Calculated properties

Task: estimate the HSE06 result for As on the Te site (AsTe) (site 5 of 5) in monoclinic Ge2Sb4Se3Te5 [Cm, no. 8] (substituted fraction x = 1/15) (remark: doubtful: it includes the strain energy of another functional's geometry).
Answer: substitution energy 0.3 eV

Q: What does PBEsol give for Zr on the Nb site (ZrNb) in trigonal barium strontium niobium oxide Ba3SrNb2O9 [P-3m1, no. 164] (substituted fraction x = 1/4)?
A: The substitution energy is 1.2 eV.

Task: estimate the SevenNet-l3i5 (machine-learned potential) result for Ba on the Sr site (BaSr) in double perovskite strontium aluminum tantalate (substituted fraction x = 1/8).
Answer: substitution energy 0.5 eV

Q: What does r2SCAN give for Pb on the Ca site (Pb_Ca) (site 2 of 2) in monoclinic calcium orthovanadate (Ca3V2O8) [C2/m, no. 12] (substituted fraction x = 1/12)?
A: The substitution energy is 4.5 eV.

Task: estimate the AM05 result for Co on the Ni site (CoNi) in tetragonal palladium nickel sulfide PdNi2S4 [I41/amd, no. 141] (substituted fraction x = 1/8) (remark: doubtful: it includes the strain energy of another functional's geometry).
Answer: substitution energy -0.5 eV

Q: What does HSE06 give for Ge on the As site (GeAs) (site 1 of 2) in triclinic In3Ga3P4As2 [P1, no. 1] (substituted fraction x = 1/6)?
A: The substitution energy is 1.8 eV.

Q: What does PET-OMAD-S (machine-learned potential) give for Au on the Mo site (AuMo) in hexagonal Mo-Al compound MoAl5 [P6322, no. 182] (substituted fraction x = 1/8)?
A: The substitution energy is 1.6 eV.

Task: estimate the HSE06 result for Ga substituting for Sn in MgCu2SnSe4 [I-4] (1 in 4).
Answer: substitution energy 0.0 eV

Task: estimate the PET-OMat-S (machine-learned potential) result for Pb on the Bi site (PbBi) in trigonal Ni-In-Bi compound Ni2In2Bi [P3m1, no. 156] (substituted fraction x = 1/6).
Answer: substitution energy 0.0 eV

Q: What does PET-OMat-S (machine-learned potential) give for Zn substituting for Bi (site 3 of 3) in Bi3InS6 [Cm] (1 in 9) (remark: doubtful: it includes the strain energy of another functional's geometry)?
A: The substitution energy is 0.2 eV.

Q: What does LDA give for Pb on the Ga site (PbGa) in hexagonal Ti4GaGeN2 [P-6m2, no. 187] (substituted fraction x = 1/4) (remark: doubtful: it includes the strain energy of another functional's geometry)?
A: The substitution energy is 1.2 eV.

Q: What does MACE-MPA-0 (machine-learned potential) give for Ga on the Al site (GaAl) (12-fold site) in orthorhombic Y-Pd-Cu-Al compound Y2PdCuAl4 [Amm2, no. 38] (substituted fraction x = 1/16)?
A: The substitution energy is -0.1 eV.

Task: estimate the PBEsol result for P substituting for Sn in In2SnTe [I-42d] (1 in 8) (remark: doubtful).
Answer: substitution energy -0.2 eV

Task: estimate the PET-OMat-S+D3(BJ) (machine-learned potential) result for Zn on the Ca site (ZnCa) in orthorhombic calcium orthostannate (Ca2SnO4) [Pbam, no. 55] (substituted fraction x = 1/8).
Answer: substitution energy 4.2 eV

Task: estimate the r2SCAN result for Cd on the Si site (CdSi) in tetragonal niobium silicide Nb3Si2 [P4/mbm, no. 127] (substituted fraction x = 1/12).
Answer: substitution energy 2.6 eV

Q: What does HSE06 give for Pb on the Li site (PbLi) in monoclinic lithium triniobate (LiNb3O8) [Cm, no. 8] (substituted fraction x = 1/4) (remark: doubtful: it includes the strain energy of another functional's geometry)?
A: The substitution energy is 3.7 eV.

Q: What does MACE-MPA-0 (machine-learned potential) give for Si on the Ti site (SiTi) (11-fold site) in hexagonal Ti-Sn compound Ti2Sn [P63/mmc, no. 194] (substituted fraction x = 1/24)?
A: The substitution energy is 1.1 eV.

Task: estimate the PBEsol result for Nb on the Zr site (NbZr) in tetragonal Zr-Rh-Ag compound Zr2Rh2Ag [P4/mbm, no. 127] (substituted fraction x = 1/12).
Answer: substitution energy 1.1 eV

Q: What does MACE-MPA-0 (machine-learned potential) give for Cd on the Pt site (CdPt) (next to 3 Pt and 3 Te) in rhombohedral platinum telluride Pt2Te3 [R-3m, no. 166] (substituted fraction x = 1/16) (remark: doubtful: it includes the strain energy of another functional's geometry)?
A: The substitution energy is 1.1 eV.

Q: What does N12 give for K on the Ba site (KBa) (site 2 of 4) in trigonal Ba-Al compound Ba7Al13 [P-3m1, no. 164] (substituted fraction x = 1/14) (remark: doubtful: it includes the strain energy of another functional's geometry)?
A: The substitution energy is 1.6 eV.

Task: estimate the SevenNet-l3i5 (machine-learned potential) result for Ga on the Al site (GaAl) (next to 3 Al, 8 Ru and 3 Ti) in monoclinic Ti-Ru-Pt-Al compound Ti2Ru4PtAl3 [Cm, no. 8] (substituted fraction x = 1/9).
Answer: substitution energy 0.6 eV

Task: estimate the PET-OMAD-S (machine-learned potential) result for Cd on the Al site (CdAl) (next to 8 Al and 4 Ti) in tetragonal Ti-Ta-Al compound TiTaAl4 [I-4m2, no. 119] (substituted fraction x = 1/16).
Answer: substitution energy 0.6 eV

Q: What does HSE06 give for Sb on the Se site (SbSe) (next to 3 Cu and 1 Ta) in tetragonal copper tantalum niobium selenide Cu6TaNbSe8 [I-4m2, no. 119] (substituted fraction x = 1/16) (remark: doubtful: it includes the strain energy of another functional's geometry)?
A: The substitution energy is 2.4 eV.

Q: What does rVV10 give for Fe substituting for V in Hf2TiV2S10 [P-3m1] (1 in 6)?
A: The substitution energy is 1.8 eV.